We ran r2SCAN on Ba₅Si₂Bi (I4/mcm) and found that its avg. Bader charge (Ba) is 1.10 e, its avg. Bader charge (Si) is -1.69 e and its avg. Bader charge (Bi) is -1.92 e.
We ran r2SCAN on Zn₄AuRh (Immm) and found that its avg. Bader charge (Rh) is -0.54 e, its avg. Bader charge (Au) is -0.70 e and its avg. Bader charge (Zn) is 0.31 e.
When ZnY₆Te₃S₂ (C2/m) is calculated with r²SCAN+rVV10, the avg. Bader charge (Y) is 1.67 e, the avg. Bader charge (Zn) is -2.27 e, the avg. Bader charge (Te) is -1.46 e and the avg. Bader charge (S) is -1.69 e.
We ran r2SCAN on CuDySi (P6₃/mmc) and found that its avg. Bader charge (Dy) is 1.63 e, its avg. Bader charge (Cu) is -0.60 e and its avg. Bader charge (Si) is -1.03 e.
We ran r2SCAN on SnZr₂ScC (P4/mmm) and found that its avg. Bader charge (Sc) is 1.48 e, its avg. Bader charge (Zr) is 1.35 e, its avg. Bader charge (Sn) is -1.85 e and its avg. Bader charge (C) is -2.33 e.
When SnAl₂Se₄ (I4/m) is calculated with r²SCAN+rVV10, the avg. Bader charge (Al) is 2.23 e, the avg. Bader charge (Sn) is 1.07 e and the avg. Bader charge (Se) is -1.38 e.
When La4PtIn12 (Im-3m) is calculated with r2SCAN, the avg. Bader charge (La) is 1.28 e, the avg. Bader charge (Pt) is -1.22 e and the avg. Bader charge (In) is -0.33 e.
We ran r²SCAN+U on RhNiMgO₄ (Imma) and found that its avg. Bader charge (Mg) is 1.75 e, its avg. Bader charge (Ni) is 1.36 e, its avg. Bader charge (Rh) is 1.57 e and its avg. Bader charge (O) is -1.17 e.
When GaAu₃Ag₄ (Immm) is calculated with r2SCAN, the avg. Bader charge (Ag) is 0.11 e, the avg. Bader charge (Au) is -0.32 e and the avg. Bader charge (Ga) is 0.51 e.
We ran r²SCAN+rVV10 on Ga₂SbSe₄ (P4/nnc) and found that its avg. Bader charge (Ga) is 1.07 e, its avg. Bader charge (Sb) is 0.75 e and its avg. Bader charge (Se) is -0.72 e.
We ran r²SCAN+rVV10 on SnIn₂ZnCl₆ (P1) and found that its avg. Bader charge (Zn) is 1.17 e, its avg. Bader charge (In) is 0.81 e, its avg. Bader charge (Sn) is 1.24 e and its avg. Bader charge (Cl) is -0.67 e.
We ran r2SCAN on Ta2IrB2 (Immm) and found that its avg. Bader charge (Ta) is 1.42 e, its avg. Bader charge (Ir) is -1.29 e and its avg. Bader charge (B) is -0.77 e.
When Hf₂MgO₅ (Cmcm) is calculated with r2SCAN, the avg. Bader charge (Mg) is 1.77 e, the avg. Bader charge (Hf) is 2.70 e and the avg. Bader charge (O) is -1.43 e.
When V₂MnNa₂Se₆ (C2/m) is calculated with r2SCAN, the avg. Bader charge (Na) is 0.86 e, the avg. Bader charge (Mn) is 1.19 e, the avg. Bader charge (V) is 1.41 e and the avg. Bader charge (Se) is -0.95 e.
We ran r²SCAN+U on CoTe₂O₅ (Pbcn) and found that its avg. Bader charge (Co) is 1.47 e, its avg. Bader charge (Te) is 2.39 e and its avg. Bader charge (O) is -1.25 e.
When In₆CoCa (P4/mmm) is calculated with r2SCAN, the avg. Bader charge (Ca) is 1.39 e, the avg. Bader charge (Co) is -0.46 e and the avg. Bader charge (In) is -0.15 e.